At the LAK on r2SCAN geometries level, an O atom (bonded to 4 In; 3.27 Å from the defect) at an O vacancy holding two H (charge +2; as one H on metal and a hydroxyl; the missing O was bonded to 2 In and 2 Zn; nearest metals In at 2.0 Å, In at 2.2 Å, Zn at 2.2 Å, Zn at 2.3 Å and Ga at 3.4 Å) in InGaZnO₄ (amorphous, low density, 5.24 g/cm³) (remark: such values missed their lab check; a learned potential made the glass; the sign means little, as η is near 1) shows a nuclear quadrupole coupling constant C_Q of ¹⁷O of 2.04 MHz.